First-principles data

Compound  Space group  Functional  Remark  Result
ZnIrMg  I4mm, No. 107  DFT-PBEsol  -  elastic modulus C13 92.43 GPa; elastic modulus C33 123.7 GPa; elastic modulus C44 96.32 GPa; intraband plasma frequency ω_p (isotropic average) 5.155 eV; basal-plane Drude plasma energy ħω_p 4.717 eV; intraband plasma energy for polarisation parallel to the c axis 5.935 eV
Ga2AlIn2Sb5  R3m  PET-OMat-S (machine-learned potential)  without LO-TO splitting  highest optical phonon frequency at Γ 301 cm-1
silicon(IV) selenide  Ibam, No. 72  DFT-HSE06  -  volume per atom 30.0 Å³ per atom
Be5S4Te  I-4m2  DFT-PBEsol  without LO-TO splitting  highest optical phonon frequency at Γ 629 cm-1